{"formula": "Be8P2Se5", "sg": "P42/nmc", "xc": "r2SCAN+rVV10", "net magnetization [μB/atom]": 0.00}
{"formula": "YS₂ (yttrium sulfide)", "sg": "P4/nmm", "xc": "DFT-r2SCAN", "net magnetization [μB/atom]": 0.00}
{"formula": "TlMo₃S₃ (thallium molybdenum sulfide)", "sg": "P6₃/m", "xc": "r2SCAN+rVV10", "net magnetization [μB/atom]": 0.00}
{"formula": "Ag₂KPS₄", "sg": "I4̄2m", "xc": "DFT-r2SCAN", "net magnetization [μB/atom]": 0.00}